Calculated properties

Compound; Space group; Method; Remark; Result
In2GaAlSb4; I-4; r²SCAN+SOC; -; harmonic average of the effective mass of holes over crystal directions 0.057 m_e
orthorhombic Sr4SeTeS2; Cmmm; DFT-PBEsol; -; "harmonic average of the effective mass of holes over crystal directions 0.402 m_e; G_H 28.91 GPa; VRH Young's modulus 71.52 GPa; largest normal-mode wavenumber at the simulation cell's Brillouin-zone center 196.9 cm-1; formation energy referenced to the Cmmm phases of Sr4SeTe3 and Sr4SeS3 47.20 meV per atom; Poisson's ratio from the Hill-averaged bulk and shear moduli 0.237"
trigonal CaAg2Se2; P-3m1; DFT-PBEsol; -; "harmonic average of the effective mass of holes over crystal directions 0.197 m_e; G_H 24.24 GPa; VRH Young's modulus 64.20 GPa; elastic stiffness c11 96.37 GPa; elastic stiffness c12 48.04 GPa"
rhombohedral NaKH2; R3m; LMBJ; doubtful; harmonic average of the effective mass of holes over crystal directions 2.117 m_e
tetragonal NaTlS; P4/nmm; DFT (LDA); -; harmonic average of the effective mass of holes over crystal directions 1.354 m_e
orthorhombic In3P2As; C222; DFT-r2SCAN; -; "harmonic average of the effective mass of holes over crystal directions 0.121 m_e; largest normal-mode wavenumber at the simulation cell's Brillouin-zone center 323.6 cm-1"
cubic CaGeF6; Fm-3m; DFT-r2SCAN; doubtful; harmonic average of the effective mass of holes over crystal directions 4.613 m_e
rhombohedral Ba2HgO3; R-3m; SCAN+rVV10; -; harmonic average of the effective mass of holes over crystal directions 1.786 m_e